Computed values

formula & case & method & remark & Ru–H bond length [Å] & shortest Ru–Ru bond length [Å] & maximum Ru–Ru bond length [Å] \\
\hline
pristine Ru(0001) & surface Ru atom (bonded to H and 9 Ru; level with the adsorbate-free surface's top heavy atom; one of 2 alike) beside reacted trisilylamine (split into H6NSi3 (on Ru) and 3 × H (on Ru)), coverage 0.99 per nm² & r²SCAN+rVV10 & other products may be lower & 1.90 & 2.58 & 2.71 \\